Simulation summary

Q: What does r2SCAN with HSE06's shift give for amorphous Si39B28P28Ba5 oxide (remark: a learned potential made the glass)?
A: The calculated optical band gap Eg from the Tauc plot is 7.38 eV and the RI at 633 nm is 1.501.

Task: estimate the r²SCAN result for Al22Ba10.2Si6.5B2O59.3 glass (remark: a learned potential made the glass).
Answer: εs 8.91

Q: What does r2SCAN+rVV10 give for amorphous As12Te88 (remark: a learned potential made the glass)?
A: The density ρ is 5.657 g/cc, the E is 18.8 GPa, the average atomic coordination is 2.32, the average bond length is 2.791 angstrom and the formation energy per atom is 0.127 eV/atom.

Task: estimate the r²SCAN result for Zn31.7In9.2Ga2.8Si2.3O54.1 glass (remark: a learned potential made the glass).
Answer: εs 12.9

Task: estimate the r²SCAN result for germanium-tellurium-selenium glass (44 at.% Ge, 18 at.% Te and 38 at.% Se) (remark: a learned potential made the glass).
Answer: εs 18.9

Task: estimate the a learned potential result for germanium-silicon-selenium glass (24 at.% Ge, 16 at.% Si and 60 at.% Se).
Answer: density ρ 3.884 g/cc, atomic density 33.75 atoms/nm³ and average coordination number Z 2.782

Q: What does r2SCAN+rVV10 give for amorphous Ta70Zr30 oxide (remark: a learned potential made the glass)?
A: The density ρ is 7.118 g/cc, the E is 108 GPa, the cation coordination number (mean) is 5.94, the average bond length is 2.022 angstrom and the formation energy per atom is -3.20 eV/atom.

Task: estimate the r2SCAN+rVV10 result for SiC1.174 glass (density 2.310 g/cm³) (remark: a learned potential made the glass).
Answer: E 192 GPa, average bond length 1.909 angstrom, formation energy per atom 0.381 eV/atom and hydrostatic pressure -10 GPa

Q: What does r2SCAN+rVV10 give for amorphous Zr58Sr34Si8 oxynitride with 12% N (remark: a learned potential made the glass)?
A: The density ρ is 4.801 g/cc, the E is 90.7 GPa, the cation coordination number (mean) is 6.02, the average bond length is 2.283 angstrom and the formation energy per atom is -3.23 eV/atom.

Task: estimate the r2SCAN with HSE06's shift result for germanium-tellurium-selenium glass (45 at.% Ge, 35 at.% Te and 20 at.% Se) (remark: a learned potential made the glass; this method failed a lab check: Tauc gap, between like materials).
Answer: calculated optical band gap Eg from the Tauc plot 0.382 eV

Task: estimate the r2SCAN+rVV10 result for germanium-silicon-sulfur glass (26 at.% Ge, 35 at.% Si and 39 at.% S) (remark: a learned potential made the glass).
Answer: density ρ 2.867 g/cc, E 47.6 GPa, average atomic coordination 3.21, average bond length 2.302 angstrom and formation energy per atom -0.213 eV/atom

Task: estimate the r²SCAN result for Hf12.1Ti10Al6.9Si5.5O65.5 glass (remark: a learned potential made the glass).
Answer: εs 15.1